Calculated properties

- NiCl2(10-14), reaction Ni(NMe2)* + Cl* + HNMe2(g) → Ni(NMe2)2* + HCl(g) at a top Ni atom (originally bonded to 5 Cl), 1.44 nm² cell: r2SCAN+rVV10 (remark: not checked against measurements) ΔE_rxn for the ligand-uptake step 0.90 eV
- adsorbate-free wurtzite ZnO(10-10), reaction Zn* + CH3OH(g) → Zn(OCH3)* + H* (on O) at a top Zn atom (originally bonded to 3 O), 1.34 nm² cell: RPBE//r2SCAN+rVV10 (remark: not checked against measurements; a state may be metastable) ΔE_rxn for the ligand-uptake step -0.67 eV
- fluorine-terminated m-ZrO2(-111) with a F surface density of 18.0 nm⁻², reaction Zr(OCH3)3* + F* + CH3OH(g) → Zr(OCH3)4* + HF(g) at a top Zr atom (originally bonded to already come out onto the surface, 6.4 Å from its site, and has 6 F), in a rebuilt form of the surface, 1.33 nm² cell: rev-vdW-DF2//r2SCAN+rVV10 (remark: not checked against measurements; includes a rearrangement of the surface; the surface has many rebuilt forms, and lower ones may exist; the surface is metastable, as it has a lower form) ΔE_rxn for the ligand-uptake step 0.00 eV
- (10-10) surface of LaCl3, reaction La* + NH3(g) → La(NH3)* at a top La atom (originally bonded to 8 Cl), 1.96 nm² cell: RPBE//r2SCAN+rVV10 (remark: not checked against measurements) ΔE_rxn for the ligand-uptake step -0.71 eV
- (-111)-oriented β-ZrF4 surface, reaction Zr* + F* + Al(CH3)3(g) → Zr(CH3)* + AlF(CH3)2(g) at a top Zr atom (originally bonded to 6 F), 1.80 nm² cell: RPBE//r2SCAN+rVV10 (remark: not checked against measurements) ΔE_rxn for the ligand-uptake step 0.48 eV
- α-cristobalite SiO2(101), θ(F) = 4.9 nm⁻², reaction Si* + F* + CH3COOH(g) → Si(CH3COO)* + HF(g) at a top Si atom (originally bonded to 3 O and 1 F), 1.63 nm² cell: RPBE//r2SCAN+rVV10 (remark: not checked against measurements) ΔE_rxn for the ligand-uptake step 0.66 eV
- ZnF2(110), reaction Zn(NMe2)* + F* + HNMe2(g) → Zn(NMe2)2* + HF(g) at a top Zn atom (originally bonded to 5 F), 1.65 nm² cell: HSE06-D3(BJ)//r2SCAN+rVV10 (remark: not checked against measurements; a state may be metastable) ΔE_rxn for the ligand-uptake step 0.73 eV
- fluorinated α-Al2O3(0001), θ(F) = 10.2 nm⁻², reaction Al* + F* + SiI4(g) → AlI* + SiFI3(g) at a top Al atom (originally bonded to 3 F and 3 O), in a rebuilt form of the surface, 1.37 nm² cell: rev-vdW-DF2//r2SCAN+rVV10 (remark: not checked against measurements; the starting site has a lower form; the surface has many rebuilt forms, and lower ones may exist) ΔE_rxn for the ligand-uptake step -0.21 eV
- (100) surface of HfF4, reaction HfI* + F* + HI(g) → HfI2* + HF(g) at a top Hf atom (originally bonded to 6 F), 1.52 nm² cell: r2SCAN+rVV10 (remark: not checked against measurements; a state may be metastable) ΔE_rxn for the ligand-uptake step 0.46 eV
- (0001) surface of LaF3, reaction La(NMe2)* + F* + HNMe2(g) → La(NMe2)2* + HF(g) at a top La atom (originally bonded to 9 F), 1.33 nm² cell: rev-vdW-DF2//r2SCAN+rVV10 (remark: not checked against measurements; a state may be metastable) ΔE_rxn for the ligand-uptake step 1.71 eV
- clean In2O3(111) surface of the bixbyite phase, reaction In(tfac)* + Htfac(g) → In(tfac)2* + H* (on O) (tfac = trifluoroacetylacetonate) at a top In atom (originally bonded to 5 O), 1.78 nm² cell: ωB97M-V//r2SCAN+rVV10 (remark: not checked against measurements; a state may be metastable) ΔE_rxn for the ligand-uptake step -1.63 eV
- bare m-HfO2(-111) surface, reaction Hf* + CH3SH(g) → Hf(SCH3)* + H* (on O) at a top Hf atom (originally bonded to 6 O), 1.31 nm² cell: HSE06-D3(BJ)//r2SCAN+rVV10 (remark: not checked against measurements) ΔE_rxn for the ligand-uptake step -2.03 eV